First-principles data

crystal, symmetry, case, theory, remark, result
Ag2Al2Se3S, C2, -, DFT (PBEsol), -, average volume per atom 23.1 Å^3/atom
Hf2PtS2TeSe3, Cm, -, rev-vdW-DF2, doubtful: the gap is so narrow that the bands may be inverted, hole effective mass m_h* harmonically averaged over directions 0.315 m_e
ordered HgS0.4Te0.6(100) surface, I-4m2, film thickness 4.4 Å, DFT (r2SCAN), "doubtful: the cells may differ in a second way, such as a distortion that only some of them made, so their differences needn't come from the stated change", electron affinity (EA) 4.13 eV
alpha-NbO2, I41/a, "neutral point defect Vac_{Nb} (site 1 of 2), supercell size: 48 atoms, chemical potential limit: Nb-rich", hybrid DFT (HSE06), doubtful: it includes the strain energy of another functional's geometry, ΔE_f 3.75 eV
A15 Nb3Ir, -, "substitutional vanadium impurity at the Ir site, 1 out of 8", r²SCAN+SOC, -, density of states N(E) averaged over approximately E_F ± 0.4 eV 0.691 states/eV per atom
NbW2Mo3, Cmmm, "neutral W vacancy, 36-atom cell, from the pure elements", DFT (PBEsol), -, ΔE_f 3.86 eV
La2Pd4Sb3As, P-4m2, "neutral point defect Pd_{Sb} (5-fold site), simulation box of 30 atoms", DFT (r2SCAN), -, mean radial shift ⟨Δr⟩ of the defect's first neighbours (negative if inward) 0.122 Å; maximum host-atom displacement Δr_max 0.231 Å
ZnReF6(11-20) surface, R-3, film thickness 7.8 Å, DFT (PBEsol), -, largest single-site spin moment (m_max) 1.683 μB
La4AgIn, P4/mmm, "(110) surface, 11.1 Å film", r²SCAN+D3(BJ)-ATM, -, specific surface energy 0.84 J m-2
TaPd, P4/nmm, "point defect Cd_{Ta}, 1 out of 16", DFT (r2SCAN), -, energy of substitution 0.83 eV
CKNSe, P21/c, "Rb dopant on a K site, 1-in-8 replacement", PBEsol+D3(BJ), doubtful: it includes the strain energy of another functional's geometry, energy of substitution -0.05 eV
InAl4P3Sb2(11-20) surface, R3m, film thickness 4.1 Å, r²SCAN+SOC, doubtful: it includes the strain energy of another functional's geometry, specific surface energy 0.55 J m-2
VSnPtSe6, Cm, -, DFT (r2SCAN), doubtful: it includes the strain energy of another functional's geometry, E_form -0.52 eV per atom
PtAg8(001) surface, I4/mmm, film thickness 8.0 Å, DFT (r2SCAN), -, mean nearest-neighbour distance 2.813 Å; film thickness t from the outermost nuclear positions 6.199 Å; shortest interatomic distance 2.799 Å
Ba4V2Se5S3, P1, -, PET-OMat-S (machine-learned potential), -, polycrystalline transverse sound velocity 1.740 km/s; θ_D from elastic constants 184.8 K
Ca4Cu, Pm-3m, "neutral point defect Vac_{Ca} (12-fold site), simulation box of 40 atoms", DFT (PBEsol), -, density of states N(E) averaged over approximately E_F ± 0.4 eV 1.023 states/eV per atom